Calculations on the (010) surface of Cu2Zn3 [Fdd2] (9.2 Å film) with r²SCAN yield a density of states within about 0.2 eV of the Fermi level of 0.312 states/eV per atom.
With r²SCAN, we obtain for Pd2SiGe5P4 [P1, No. 1] a density of states within about 0.4 eV of the Fermi level of 0.118 states/eV per atom and an energy of mixing from PdSi3P2 and PdGe3P2 in the P1 structure of 16.50 meV/atom.
With HSE, we obtain for CsLi3TaNb3S12 [R-3] (remark: doubtful: the cell and its end members may not have kept one structure) an energy of mixing from CsLi3Ta4S12 and CsLi3Nb4S12 in the Im-3 structure of -0.108 meV/atom.
Calculations on a slab cut parallel to the (001) plane of Ni3GeSi2 (about 8 Å thick ({101} on the underlying tetragonal axes)) with GGA-PBEsol yield a density of states within about 0.2 eV of the Fermi level of 0.473 states/eV per atom.
Calculations on the (100) SnPtO4 surface [Cmmm, No. 65] (9.8 Å film) with rSCAN yield a calculated band gap of 0.00 eV.
Calculations on TaAu4 [C2/m, No. 12] with HSE yield a density of states within about 0.4 eV of the Fermi level of 0.493 states/eV per atom.
With GGA-PBEsol, we obtain for the (100) surface of MgSeO4 [I-4] (10.8 Å film) a surface energy of 0.37 J/m².
With r²SCAN, we obtain for Ge substituting for Al (next to 4 As) in Ga2Al4As5Sb [R3] (1 in 16) a lattice constant a of 7.048 Å, a lattice constant c of 20.07 Å, a mean distance from the doped site to its 4 nearest neighbours of 2.568 Å and a change in volume per atom of 0.594 %.
With r²SCAN, we obtain for Hf incorporated on the Ti sublattice in Ti2PtCuAl2 [P-6m2, No. 187] (1 in 16) (remark: doubtful: the cells may differ in a second way, such as a distortion that only some of them made, so their differences needn't come from the stated change) a substitution energy of -0.29 eV.
Calculations on a neutral Al vacancy in Ga2AlPSb2 [I-4m2] (30-atom cell, from the pure elements) with GGA-PBEsol yield a formation energy of 1.76 eV.
Calculations on the (11-20) W4Mo3 surface [R3m, No. 160] (11.1 Å film) with r²SCAN+rVV10+SOC yield a work function of 4.79 eV.
Calculations on La2YGa3N6 [C2] with PET-OMAD-S (machine-learned potential) yield a transverse speed of sound in a polycrystal of 2.815 km/s and an elastic Debye temperature of 385.4 K.
Calculations on AsPSe3 [C2/m, No. 12] with HSE06+D3 yield a calculated band gap of 1.27 eV.
With HSEsol, we obtain for Fe incorporated on the Ir sublattice (site 2 of 2) in TiCrIr6 [P-6m2, No. 187] (1 in 18) a density of states within about 0.4 eV of the Fermi level of 0.528 states/eV per atom, a spin polarisation near the Fermi level of 13.18 %, a net spin moment of the cell of 8.35 μB and a largest spin moment on one atom of 3.503 μB.
Calculations on Cs2NiBr5 [I4mm, No. 107] with HLE16 yield a magnetic moment of 0.12 μB per atom.
With HSE, we obtain for a neutral Te vacancy defect in K5AuO2Te [P4/mmm, No. 123] (36-atom cell, from the pure elements) (remark: doubtful: it includes the strain energy of another functional's geometry) a formation energy of 4.22 eV.
Calculations on Cr incorporated on the Mn sublattice in MnPtPd2 [P4/mmm, No. 123] (1 in 8) with GGA-PBEsol yield a density of states within about 0.4 eV of the Fermi level of 1.033 states/eV per atom, a spin polarisation near the Fermi level of 29.82 %, a net spin moment of the cell of 31.55 μB and a largest spin moment on one atom of 3.812 μB.
Calculations on K2TeI3Br [Fmm2] with HSE yield a mean distance from Br to its nearest neighbour of 2.775 Å.
With MS1, we obtain for the (10-10) RuAl6Si2 surface [P-62m, No. 189] (17.5 Å film) a density of states within about 0.2 eV of the Fermi level of 0.226 states/eV per atom.
With HSE, we obtain for Ga incorporated on the Zr sublattice in BaZrO3 [I4/mcm, No. 140] (1 in 6) (remark: doubtful) a net spin moment of the cell of 1 μB.
With GGA-PBEsol, we obtain for Mg substituting for Sn in rutile SnO2 [P42/mnm] (1 in 8) a substitution energy of 2.10 eV.
Calculations on N substituting for O (site 1 of 6) in CoI2O6 [P21] (1 in 24) with GGA-PBEsol yield a net spin moment of the cell of 13 μB and a largest spin moment on one atom of 2.539 μB.
With r²SCAN, we obtain for a neutral Co vacancy defect (site 1 of 3) in Co5Ge [Cmmm, No. 65] (36-atom cell, Co-rich) a formation energy of 0.77 eV.
Calculations on a neutral Sb-on-Sc antisite (11-fold site) in Sc6IrSb2 [P31m] (27-atom cell, from the pure elements) with rMS-RPBEl (remark: doubtful: it includes the strain energy of another functional's geometry) yield a formation energy of 0.73 eV.